Computed values

r2SCAN meta-GGA gives Ca7Mn16BeAs16 [Pm] a heat of formation of -0.8 eV per atom.

r2SCAN+rVV10 gives CaCd3ClHHg3O7 [Cm, no. 8] a heat of formation of -1.2 eV per atom.

HSE06 hybrid DFT gives Ba16O48PtSr7U8 [I4/mmm, no. 139] a heat of formation of -3.1 eV per atom.

vdW-DF-cx predicts that BiPd2Te3 [Cm, no. 8] has a heat of formation of -0.3 eV per atom.

r2SCAN+rVV10 gives Lu2VO4(AsO4) [I-4m2] a heat of formation of -3.0 eV per atom.

r2SCAN meta-GGA predicts that CaMg7ScSn [Cmcm, no. 63] has a heat of formation of -0.2 eV per atom.

r2SCAN+rVV10 gives InNaS6Se2Sn3 [P-3m1, no. 164] a heat of formation of -0.7 eV per atom.

r2SCAN meta-GGA gives RbKCu2Te2 [Cm] a heat of formation of -0.7 eV per atom.